Calculated properties

Calculations on the splitting of an acac ligand from adsorbed Rh(acac)3, giving adsorbed Rh(acac)2 and co-adsorbed acac, on the rhodium (111) surface precovered with 3.2 C$_2$H$_5$ per square nanometre (1.57 nm² cell, acac: acetylacetonate) with harmonic transition-state theory on r²SCAN+rVV10//rev-vdW-DF2 (remark: the same calculation in rev-vdW-DF2 missed its lab check on clean surfaces' barriers; the energy of spin polarization is rev-vdW-DF2's; DFT didn't follow the whole path; the slab's lower magnetic state isn't used; may be too fast, as any rise to the separated fragments isn't counted) yield a log10 of the rate constant of the forward reaction in s⁻¹ at 200 °C of -3.4, a log10 of the rate constant of the forward reaction in s⁻¹ at 300 °C of -0.4 and a log10 of the rate constant of the forward reaction in s⁻¹ at 400 °C of 1.7.
Calculations on the surface step Al(CH$_3$)$_3$Cl* → Al(CH$_3$)$_2$Cl* + CH$_3$* on aluminum/copper-terminated θ-CuAl$_2$(101) with harmonic transition-state theory on RPBE//rev-vdW-DF2 yield a log10 of the rate constant of the forward reaction in s⁻¹ at 200 °C of 12.4, a log10 of the rate constant of the forward reaction in s⁻¹ at 300 °C of 12.5, a log10 of the rate constant of the forward reaction in s⁻¹ at 400 °C of 12.6 and a log10 k$_b$ (s⁻¹ per site, unit coverages) at 300 °C of 7.0.
With harmonic transition-state theory on rev-vdW-DF2, we obtain for NH$_3$* → NH$_2$* + H* on Ru(10$\bar{1}$5) precovered with 2.2 tmm nm⁻² (1.35 nm² cell, tmm: trimethylenemethane) (remark: this method missed its lab check on clean surfaces' barriers; the layer rearranges into a lower form than its reference; the layer has a lower arrangement that the search missed; counts from the reactant's rearranged layer; the top may be too high, as its layer is in a higher form than the reactant's; the search may have missed a lower arrangement of the layer) a log10 of the rate constant of the forward reaction in s⁻¹ at 200 °C of 4.7, a log10 of the rate constant of the forward reaction in s⁻¹ at 300 °C of 6.1 and a log10 of the rate constant of the forward reaction in s⁻¹ at 400 °C of 7.1.
Calculations on the reaction Ir(EtCp)(cod)* + H* → Ir(cod)* + EtCpH* on Ir(211) precovered with 5.5 H per nm² (1.82 nm² cell, EtCpH: 1-ethylcyclopentadiene, cod: 1,5-cyclooctadiene) with harmonic transition-state theory on optB88-vdW//rev-vdW-DF2 (remark: the same calculation in rev-vdW-DF2 missed its lab check on clean surfaces' barriers; an adsorbate's ring lies on the surface, and has nearly left its metal; the barrier may be far too high, as the path may not begin at the reactant's lowest pose; the barrier may be too low, as DFT didn't follow the whole path; only an estimate, as no saddle converged; may be too fast, as any rise to the separated fragments isn't counted) yield a common logarithm of the rate constant of the forward reaction in s⁻¹ per site, at 200 °C and unit coverages of -9.1, a common logarithm of the rate constant of the forward reaction in s⁻¹ per site, at 300 °C and unit coverages of -4.7 and a common logarithm of the rate constant of the forward reaction in s⁻¹ per site, at 400 °C and unit coverages of -1.6.
Calculations on the reaction NH$_3$* → NH$_2$* + H* on Mo(110) with 1.1 toluene per nm² preadsorbed (periodic surface cell of 1.75 square nanometres) with harmonic transition-state theory on r²SCAN+rVV10//rev-vdW-DF2 (remark: the same calculation in rev-vdW-DF2 missed its lab check on clean surfaces' barriers) yield a log10 of the rate constant of the forward reaction in s⁻¹ at 200 °C of 6.6, a log10 of the rate constant of the forward reaction in s⁻¹ at 300 °C of 7.6, a log10 of the rate constant of the forward reaction in s⁻¹ at 400 °C of 8.2 and a log10 k$_b$ (s⁻¹ per site, unit coverages) at 300 °C of -1.4.
With harmonic transition-state theory on RPBE//rev-vdW-DF2, we obtain for *Al(CH$_3$)F → *AlF + *CH$_3$ on the Al-terminated (100) facet of NiAl a log10 of the rate constant of the forward reaction in s⁻¹ at 200 °C of 6.1, a log10 of the rate constant of the forward reaction in s⁻¹ at 300 °C of 7.2, a log10 of the rate constant of the forward reaction in s⁻¹ at 400 °C of 7.9 and a log10 k$_b$ (s⁻¹ per site, unit coverages) at 300 °C of 3.5.
With harmonic transition-state theory on optB88-vdW//rev-vdW-DF2, we obtain for SiH$_4$* → SiH$_3$* + H* on Si-terminated CoSi$_2$(111) with 2.7 Cp nm⁻² preadsorbed (periodic surface cell of 1.49 square nanometres) (remark: the same calculation in rev-vdW-DF2 missed its lab check on clean surfaces' barriers; the barrier may be too high, as the path starts above the reactants' lowest state; the layer rearranges into a higher form than its reference, and a lower one may exist; the search may have missed a lower arrangement of the layer; the saddle is mainly another motion than the bond's breaking) a log10 of the rate constant of the forward reaction in s⁻¹ at 200 °C of 6.9, a log10 of the rate constant of the forward reaction in s⁻¹ at 300 °C of 7.6, a log10 of the rate constant of the forward reaction in s⁻¹ at 400 °C of 8.2, a log10 k$_b$ (s⁻¹ per site, unit coverages) at 300 °C of 3.7 and a log10(reaction probability per collision from the gas) at 300 °C, site blocking by the layer ignored of -3.6.
Calculations on the reaction AlH(CH3)2* → AlH(CH3)* + CH3* on Al-terminated RuAl(100) precovered with 2.5 Me-amd per nm² (1.61 nm² cell, Me-amd: N,N'-dimethylacetamidinate) with harmonic transition-state theory on r²SCAN+rVV10//rev-vdW-DF2 (remark: the same calculation in rev-vdW-DF2 missed its lab check on clean surfaces' barriers) yield a log10 of the rate constant of the forward reaction in s⁻¹ at 200 °C of 1.1, a log10 of the rate constant of the forward reaction in s⁻¹ at 300 °C of 3.3, a log10 of the rate constant of the forward reaction in s⁻¹ at 400 °C of 4.8, a log10 k$_b$ (s⁻¹ per site, unit coverages) at 300 °C of 5.1 and a log10(reaction probability per collision from the gas) at 300 °C, site blocking by the layer ignored of 0.0.
With harmonic transition-state theory on optB88-vdW//rev-vdW-DF2, we obtain for dissociation of adsorbed CH$_3$CCH into CH$_3$CC* and H* on Al-terminated ZrAl$_3$(110) (D0₂₃ structure) (remark: the same calculation in rev-vdW-DF2 missed its lab check on barriers) a log10 of the rate constant of the forward reaction in s⁻¹ at 200 °C of -3.6, a log10 of the rate constant of the forward reaction in s⁻¹ at 300 °C of -0.6, a log10 of the rate constant of the forward reaction in s⁻¹ at 400 °C of 1.5, a log10 k$_b$ (s⁻¹ per site, unit coverages) at 300 °C of 4.5 and a common logarithm of the reaction probability per molecule striking the surface from the gas at 300 °C of 0.0.
Calculations on the reaction cyclo[CCHCH2CHCCHCH2CH]* → cyclo[CCCH2CHCCHCH2CH]* + H* on Pt(111) with harmonic transition-state theory on r²SCAN+rVV10//rev-vdW-DF2 (remark: the same calculation in rev-vdW-DF2 missed its lab check on barriers) yield a log10 of the rate constant of the forward reaction in s⁻¹ at 200 °C of 4.4, a log10 of the rate constant of the forward reaction in s⁻¹ at 300 °C of 6.0, a log10 of the rate constant of the forward reaction in s⁻¹ at 400 °C of 7.1 and a log10 k$_b$ (s⁻¹ per site, unit coverages) at 300 °C of 4.9.